Calculated properties

[r2SCAN shifted to the HSE06 gap] Bi2OS2 in Cmc21: computed onset above band gap = 0.32 eV, onset of direct absorption at 10 per μm = 2.77 eV, direct absorption at 589 nm = 0.00 per μm, efficiency of an ideal solar cell 0.5 μm thick by direct absorption = 12.7 %
[r2SCAN+rVV10 shifted to the HSE06 gap] HI6Pa in C2/m: computed onset above band gap = 0.30 eV, onset of direct absorption at 10 per μm = 2.96 eV, direct absorption at 589 nm = 0.00 per μm, efficiency of an ideal solar cell 0.5 μm thick by direct absorption = 11.4 %
[r2SCAN+rVV10 shifted to the HSE06 gap] Hg2MgTe3 in Cc: computed onset above band gap = 0.04 eV, onset of direct absorption at 10 per μm = 2.17 eV, direct absorption at 589 nm = 8.9 per μm, efficiency of an ideal solar cell 0.5 μm thick by direct absorption = 30.4 %
[r2SCAN+U shifted to the HSE06 gap] O6SrUV in P312: computed onset above band gap = 0.15 eV, onset of direct absorption at 10 per μm = 3.38 eV, direct absorption at 589 nm = 0.00 per μm, efficiency of an ideal solar cell 0.5 μm thick by direct absorption = 6.5 %
[r2SCAN+rVV10 shifted to the HSE06 gap] Cs2KTe4U in P2/m: computed onset above band gap = 0.17 eV, onset of direct absorption at 10 per μm = 1.70 eV, direct absorption at 589 nm = 14 per μm, efficiency of an ideal solar cell 0.5 μm thick by direct absorption = 26.1 %
[r2SCAN+rVV10 shifted to the HSE06 gap] Ba2LaInS5 in Cmc21: computed onset above band gap = 0.15 eV, onset of direct absorption at 10 per μm = 3.83 eV, direct absorption at 589 nm = 0.00 per μm, efficiency of an ideal solar cell 0.5 μm thick by direct absorption = 9.2 %
[r2SCAN shifted to the HSE06 gap] AsGePZn in I212121: computed onset above band gap = 0.11 eV, onset of direct absorption at 10 per μm = 2.47 eV, direct absorption at 589 nm = 3.6 per μm, efficiency of an ideal solar cell 0.5 μm thick by direct absorption = 25.3 %
[r2SCAN+rVV10 shifted to the HSE06 gap] ordered Rb0.5K1.5CuP in Pm: computed onset above band gap = 0.36 eV, onset of direct absorption at 10 per μm = 2.57 eV, direct absorption at 589 nm = 0.54 per μm, efficiency of an ideal solar cell 0.5 μm thick by direct absorption = 17.6 %
[r2SCAN+rVV10 shifted to the HSE06 gap] CsCuRhCl6 in C2: computed onset above band gap = 0.06 eV, onset of direct absorption at 10 per μm = 2.89 eV, direct absorption at 589 nm = 0.00 per μm, efficiency of an ideal solar cell 0.5 μm thick by direct absorption = 10.5 %
[r2SCAN shifted to the HSE06 gap] Ce2Li3Se6Y in C2/m: computed onset above band gap = 0.53 eV, onset of direct absorption at 10 per μm = 4.84 eV, direct absorption at 589 nm = 0.00 per μm, efficiency of an ideal solar cell 0.5 μm thick by direct absorption = 2.9 %
[r2SCAN shifted to the HSE06 gap] Cs2CuH5 in I4mm: computed onset above band gap = 0.03 eV, onset of direct absorption at 10 per μm = 4.23 eV, direct absorption at 589 nm = 0.00 per μm, efficiency of an ideal solar cell 0.5 μm thick by direct absorption = 13.0 %
[r2SCAN shifted to the HSE06 gap] BaIrO5 in P-1: computed onset above band gap = 0.08 eV, onset of direct absorption at 10 per μm = 1.65 eV, efficiency of an ideal solar cell 0.5 μm thick by direct absorption = 29.5 %
[r2SCAN shifted to the HSE06 gap] Hf2TiPt4Sb4 in I-42m: computed onset above band gap = 0.66 eV, onset of direct absorption at 10 per μm = 2.02 eV, direct absorption at 589 nm = 19 per μm, efficiency of an ideal solar cell 0.5 μm thick by direct absorption = 15.3 %
[r2SCAN+rVV10 shifted to the HSE06 gap] K4PdAs2S8 in P-1: computed onset above band gap = 0.22 eV, onset of direct absorption at 10 per μm = 3.51 eV, direct absorption at 589 nm = 0.00 per μm, efficiency of an ideal solar cell 0.5 μm thick by direct absorption = 5.1 %
[r2SCAN+rVV10 shifted to the HSE06 gap] Br7Nb3Se in P3m1: computed onset above band gap = 0.00 eV, onset of direct absorption at 10 per μm = 1.87 eV, direct absorption at 589 nm = 3.1 per μm, efficiency of an ideal solar cell 0.5 μm thick by direct absorption = 30.3 %
[r2SCAN+rVV10 shifted to the HSE06 gap] HgK2NpS4 in P2/m: computed onset above band gap = 0.39 eV, onset of direct absorption at 10 per μm = 3.04 eV, direct absorption at 589 nm = 4.8 per μm, efficiency of an ideal solar cell 0.5 μm thick by direct absorption = 17.1 %
[r2SCAN+rVV10 shifted to the HSE06 gap] K3SmTb2Te6 in C2/m (remark: 4f levels left out): computed onset above band gap = 0.93 eV, onset of direct absorption at 10 per μm = 2.90 eV, direct absorption at 589 nm = 0.00 per μm, efficiency of an ideal solar cell 0.5 μm thick by direct absorption = 4.4 %
[r2SCAN shifted to the HSE06 gap] K3NaCu2H6 in P-3m1: computed onset above band gap = 0.39 eV, onset of direct absorption at 10 per μm = 3.77 eV, direct absorption at 589 nm = 0.00 per μm, efficiency of an ideal solar cell 0.5 μm thick by direct absorption = 4.8 %
[r2SCAN+rVV10 shifted to the HSE06 gap] C12H6Br2Cu2FeN8 in C2/c: computed onset above band gap = 0.18 eV, onset of direct absorption at 10 per μm = 2.81 eV, direct absorption at 589 nm = 0.00 per μm, efficiency of an ideal solar cell 0.5 μm thick by direct absorption = 11.7 %
[r2SCAN+rVV10 shifted to the HSE06 gap] PbIn2I2Cl2 in C2/m: computed onset above band gap = 0.15 eV, onset of direct absorption at 10 per μm = 3.02 eV, direct absorption at 589 nm = 1.6 per μm, efficiency of an ideal solar cell 0.5 μm thick by direct absorption = 19.7 %
[r2SCAN+rVV10 shifted to the HSE06 gap] Ba2N2S in C2/c: computed onset above band gap = 0.23 eV, onset of direct absorption at 10 per μm = 1.73 eV, efficiency of an ideal solar cell 0.5 μm thick by direct absorption = 25.9 %
[r2SCAN shifted to the HSE06 gap] Ba2DyAg5S6 in C2/m (remark: 4f levels left out): computed onset above band gap = 0.26 eV, onset of direct absorption at 10 per μm = 3.25 eV, direct absorption at 589 nm = 0.00 per μm, efficiency of an ideal solar cell 0.5 μm thick by direct absorption = 10.3 %
[r2SCAN+rVV10 shifted to the HSE06 gap] AgSeTeY in Cmm2: computed onset above band gap = 0.55 eV, onset of direct absorption at 10 per μm = 2.56 eV, direct absorption at 589 nm = 3.4 per μm, efficiency of an ideal solar cell 0.5 μm thick by direct absorption = 16.9 %
[r2SCAN+rVV10 shifted to the HSE06 gap] InGaSb2 in I-42d: computed onset above band gap = 0.10 eV, onset of direct absorption at 10 per μm = 1.85 eV, direct absorption at 589 nm = 37 per μm, efficiency of an ideal solar cell 0.5 μm thick by direct absorption = 16.4 %